DFT results

Crystal  System  Theory  Remark  ⁷¹Ga quadrupolar coupling constant C_Q [MHz]
amorphous InGaZnO4 of low density (5.24 g/cm³)  Ga atom (bonded to 4 O; 3.82 Å from the defect) at interstitial H (charge +1; as a hydroxyl; nearest metals Ga at 2.4 Å, In at 2.6 Å, Zn at 3.2 Å, Zn at 3.4 Å and Ga at 3.8 Å)  HSE06 on r2SCAN geometries  such values missed their lab check; a learned potential made the glass; the structure isn't a minimum in HSE06  14.6
Ga$_{2}$O$_{3}$ in the amorphous phase  Ga atom (bonded to 5 O; to 4 O without the defect; 3.92 Å from the defect) at interstitial H (charge -1; as H on metal; nearest metals Ga at 1.6 Å, Ga at 1.9 Å, Ga at 2.8 Å, Ga at 2.9 Å and Ga at 2.9 Å)  LAK on r2SCAN geometries  such values missed their lab check; a learned potential made the glass; usually not the lowest form at this charge  -10.7
a-Ga-Zn-O (cation ratio Ga:Zn = 1:2)  Ga atom (bonded to 4 O; 3.93 Å from the defect) at an O vacancy (charge +2; the missing O was bonded to 1 Ga and 2 Zn; nearest metals Zn at 2.1 Å, Ga at 2.5 Å, Zn at 2.5 Å, Ga at 2.6 Å and Ga at 3.7 Å)  LAK on r2SCAN geometries  such values missed their lab check; a learned potential made the glass  -10.5
amorphous In-Ga-Zn oxide (In:Ga:Zn = 2:1:1)  Ga atom (bonded to 5 O; 3.81 Å from the defect) at interstitial H (charge +1; as a hydroxyl; nearest metals In at 2.6 Å, In at 2.7 Å, In at 2.7 Å, Zn at 2.8 Å and Ga at 3.2 Å)  LAK on r2SCAN geometries  such values missed their lab check; a learned potential made the glass  6.7